DFT results

Crystal, Symmetry, Case, Theory, Remark, Result
CsKMgSe2, "P-4m2, tetragonal", -, r2SCAN meta-GGA, doubtful, reciprocal of the direction-averaged inverse hole effective mass 1.508 mₑ
MgNb2O9Sr3, "P-3m1, trigonal", "uniaxially strained by +1% along [11-20], zero transverse strain", RPBE, -, reciprocal of the direction-averaged inverse hole effective mass 1.313 mₑ
In3O6Sc, "R-3, rhombohedral", "R-3-type order, 50% pairs of dissimilar atoms", SCAN, doubtful, reciprocal of the direction-averaged inverse hole effective mass 1.971 mₑ
HfO8Sn2Ti, "P3m1, trigonal", +0.5% uniaxial strain parallel to [0001], DFT (PBEsol), -, reciprocal of the direction-averaged inverse hole effective mass 3.001 mₑ; E_strained − E_unstrained 0.119 meV/atom; uniaxial stress (tension positive) 0.272 GPa
CCd4F4, "I4/mmm, tetragonal", -, DFT (PBE), doubtful, reciprocal of the direction-averaged inverse hole effective mass 1.894 mₑ
HfO6Zr2, "C2, monoclinic", -, DFT (PBE), doubtful, reciprocal of the direction-averaged inverse hole effective mass 2.184 mₑ
Al2GaInN4, "P3m1, trigonal", -1% uniaxial strain parallel to [1-100], DFT (PBEsol), -, reciprocal of the direction-averaged inverse hole effective mass 0.660 mₑ; E_strained − E_unstrained 0.965 meV/atom; uniaxial stress (tension positive) -2.498 GPa
Mo4S5Se3, "Pm, monoclinic", +1.6% (001) biaxial strain, PBE+D3(BJ), -, reciprocal of the direction-averaged inverse hole effective mass 0.712 mₑ; E_strained − E_unstrained 6.856 meV/atom; mean biaxial stress (tension positive) 3.862 GPa
CaHgPbSe3, "P-6, hexagonal", -, DFT (PBE), doubtful: the gap is so narrow that the bands may be inverted, reciprocal of the direction-averaged inverse hole effective mass 0.459 mₑ
Ga2Te2ClI, -, sheet, DFT (PBEsol), -, reciprocal of the direction-averaged inverse hole effective mass 0.356 mₑ
Al2HfO6Sr, "R32, rhombohedral", lattice fixed to that of BaAl2HfO6, r2SCAN meta-GGA, doubtful, reciprocal of the direction-averaged inverse hole effective mass 1.674 mₑ
wurtzite MgTe, -, +3% (10-10) biaxial strain, DFT (PBE), -, reciprocal of the direction-averaged inverse hole effective mass 0.476 mₑ; E_strained − E_unstrained 9.901 meV/atom; mean biaxial stress (tension positive) 1.535 GPa